Computed values

compound & space group & system & functional & remark & result \\
\hline
AgZn$_{16}$Si$_{15}$O$_{48}$ & P1 & - & HSE & - & computed band-gap energy 1.76 eV \\
ordered In$_{0.875}$Al$_{0.125}$P & F$\bar{4}$3m & Cl$_{i}$ defect & r²SCAN+rVV10 & may include the filling of a band & Cl–host binding energy for a single guest atom -1.94 eV \\